Calculated properties

the reaction IrI(CO)(g) + e⁻ → IrI⁻(g) + CO(g) was studied in PBE0-D3(BJ)//ωB97X-D3(BJ) (remark: not checked against measurements; a ground state's spin is unsure), where its thermodynamic threshold (T = 0 K) equals 0.73 eV. the gas-phase electron–SiCl<sub>3</sub>I collision process yielding the SiCl<sub>2</sub>I⁺ fragment ion, a neutral Cl atom and 2 free electrons was studied in B2GP-PLYP-D3(BJ)//ωB97X-D3(BJ) (remark: not checked against measurements), where its thermodynamic threshold (T = 0 K) equals 12.02 eV. Within B2GP-PLYP-D3(BJ)//ωB97X-D3(BJ), the gas-phase ion-pair formation e⁻ + AlMe3(C2H4) → AlMe2(C2H4)⁺ + CH3⁻ + e⁻ (remark: not checked against measurements) is found to have a thermodynamic threshold (T = 0 K) of 8.89 eV. the gas-phase dissociative electron attachment e⁻ + GaBr3(OMe2) → GaBr3⁻ + Me2O was studied in ωB97M-V//ωB97X-D3(BJ) (remark: not checked against measurements), where its thermodynamic threshold (T = 0 K) equals -1.05 eV.